Calculations on a LaSnZr2(001) slab (Cmcm, #63) (4.4 Å slab) with AM05 yield an electron work function of 2.56 eV.
Calculations on the (110) surface of MgYAuAg (F-43m) (9.7 Å film) with DFT-PBEsol yield an electron work function of 3.43 eV.
With mBEEF, we obtain for a CrMo(311) slab (Fd-3m, #227) (3.6 Å slab) (remark: doubtful) an electron work function of 4.12 eV.
With GAM, we obtain for a FeMn4Ni5(110) slab (C2/m, #12) (7.7 Å slab) an electron work function of 4.06 eV.